First-principles data

amorphous InGaZnO4 of low density (5.24 g/cm³), O atom (bonded to 2 In and 2 Zn; 3.43 Å from the defect) at interstitial H (charge +1; as a hydroxyl; nearest metals Zn at 2.5 Å, Zn at 2.6 Å, Zn at 2.6 Å, In at 2.7 Å and In at 3.2 Å) | LAK on r²SCAN geometries (remark: such values missed their lab check; a learned potential made the glass; includes a lasting rearrangement of the glass) | quadrupole coupling C_Q of ¹⁷O: 1.19 MHz